First-principles data

Q: What does r2SCAN meta-GGA give for Ti₄SnGeN₂ (space group No. 187)?
A: The mean Bader basin volume (Ti) is 9.7 Å³, the mean Bader basin volume (Sn) is 24.5 Å³, the mean Bader basin volume (Ge) is 21.2 Å³ and the mean Bader basin volume (N) is 11.8 Å³.